LaPdCu (C2/m, No. 12) by DFT-r2SCAN => states at the Fermi level 0.60 per eV per atom
HfAu₆Zn (C2/m, No. 12) by DFT-r2SCAN => states at the Fermi level 0.30 per eV per atom
La6Ir2Pt (P-31m) by DFT-r2SCAN => states at the Fermi level 0.76 per eV per atom
L21 Ru₂TiAl by DFT-r2SCAN => states at the Fermi level 0.88 per eV per atom
ScCr₆GaGe₅ (Pm, No. 6) by DFT-r2SCAN => states at the Fermi level 0.30 per eV per atom
Mn₂Rh₉Zn (P4/mmm, No. 123) by DFT-r2SCAN => states at the Fermi level 1.04 per eV per atom
cubic perovskite SrPdH₃ by DFT-r2SCAN => states at the Fermi level 0.13 per eV per atom
La₄Sb₂AsS (P2/m, No. 10) by r2SCAN+rVV10 => states at the Fermi level 0.29 per eV per atom
Sc₂MgAu₃ (P4/mmm, No. 123) by DFT-r2SCAN => states at the Fermi level 0.59 per eV per atom
FePd₆Cu₅ (Cmmm, No. 65) by DFT-r2SCAN => states at the Fermi level 0.30 per eV per atom
Sr₂IrO₃ (Immm, No. 71) by DFT-r2SCAN => states at the Fermi level 0.25 per eV per atom
ScTiGa6 (P4/mmm) by DFT-r2SCAN => states at the Fermi level 0.32 per eV per atom
Na₂Li₃IrO₆ (C2/m, No. 12) by DFT-r2SCAN => states at the Fermi level 0.34 per eV per atom
Mn₄AuZnN₂ (Amm2, No. 38) by DFT-r2SCAN => states at the Fermi level 0.24 per eV per atom
Fe₉Co₇ (Pm-3m, No. 221) by DFT-r2SCAN => states at the Fermi level 0.21 per eV per atom
Zr₆PtIn₂ (P-62m, No. 189) by DFT-r2SCAN => states at the Fermi level 0.87 per eV per atom
SrAg₂MnS₄ (I-42m, No. 121) by DFT-r2SCAN => states at the Fermi level 0.36 per eV per atom
Y₆Pd₂Ga (Immm, No. 71) by DFT-r2SCAN => states at the Fermi level 0.69 per eV per atom
ScPtZn₁₁ (C2/m, No. 12) by DFT-r2SCAN => states at the Fermi level 0.34 per eV per atom
Ca₃Rh₄In₄ (I-43m, No. 217) by DFT-r2SCAN => states at the Fermi level 0.45 per eV per atom
Ba₂Pd₆GaP (R-3m, No. 166) by DFT-r2SCAN => states at the Fermi level 0.13 per eV per atom
Fe₆IrPt (P4/mmm, No. 123) by DFT-r2SCAN => states at the Fermi level 0.52 per eV per atom
Ni₈IrS₈ (Fm-3m, No. 225) by DFT-r2SCAN => states at the Fermi level 0.67 per eV per atom
TiMo6 (R-3m) by DFT-r2SCAN => states at the Fermi level 0.46 per eV per atom